Calculated properties

We ran DFT (r2SCAN) on Ta substituting for W at the (211) twin boundary in C11b WSi2 (one solute atom per 0.85 nm²) (remark: not checked against measurements) and found that its energy of the solute at its most stable segregation site minus that on a substitutional site in bulk WSi2 is -0.29 eV.